Fe2Pd5Zn (Pbam) by r2SCAN meta-GGA → mean atomic volume 14.2 Å³/atom
Ba2Pt6ZnSi (R-3m) by r2SCAN meta-GGA → Bader volume averaged over Ba sites 25.7 Å³, Bader volume averaged over Pt sites 23.3 Å³, Bader volume averaged over Zn sites 13.7 Å³, Bader volume averaged over Si sites 9.2 Å³